First-principles data

## NiSi$_2$ [I4/mmm, #139], neutral Ni vacancy (V$_{Ni}$), biaxial ε$_∥$ = -0.75% on (001), 24 atoms/cell
GGA-PBEsol results
mean outward shift of the defect site's first shell of neighbours: -0.090 Å
largest shift of a host atom: 0.109 Å

## ordered In$_{0.375}$Ga$_{0.125}$Al$_{0.5}$N [P3m1, #156], neutral N vacancy (V$_{N}$) (site 7 of 8), simulation box of 48 atoms
r²SCAN results
mean outward shift of the defect site's first shell of neighbours: 0.040 Å
largest shift of a host atom: 0.611 Å